Calculated properties

rutile tin dioxide, Fe_Sn, q = +1, S = 3/2, n_def = 1×10²⁰ cm⁻³, without phonon–carrier scattering, orientational average / r²SCAN + T-matrix and Boltzmann transport (remark: this method missed its lab check on dopants that give free carriers; leaves out scattering by the defect's spin or reorientation; the change in the bonds probably reaches beyond the atoms calculated) / phonon thermal conductivity at 300 K with the defect's mass mismatch but unchanged force constants: 42.7 W m⁻¹ K⁻¹
alpha-Ga2O3 [R-3c], Sn on Ga's site, charge +1, no free-carrier scattering, 1e20 defects/cm³ / HSE06 (partly with r²SCAN force constants) + T-matrix and Boltzmann transport (remark: the same calculation in r2SCAN missed its lab check on dopants that give free carriers; the defect's scattering is probably a little low) / in-plane (⊥ c) lattice thermal conductivity at 300 K: 13.7 W m⁻¹ K⁻¹ / lattice thermal conductivity along the c axis at 300 K: 15.1 W m⁻¹ K⁻¹